Simulation summary

Calculations on Bi2RhLa (I4/mmm, No. 139) with r²SCAN+rVV10 yield a nearest-neighbour bond length d(Rh–Bi) of 2.74 Å, a Bi–Bi nearest-neighbor distance of 3.27 Å and a nearest-neighbour bond length d(La–Rh) of 3.31 Å. With r²SCAN, we obtain for Sn5Ir6B2 (P-62m, No. 189) a nearest-neighbour bond length d(Ir–B) of 2.18 Å, a nearest-neighbour bond length d(Sn–B) of 2.68 Å and a nearest-neighbour bond length d(Ir–Sn) of 2.69 Å.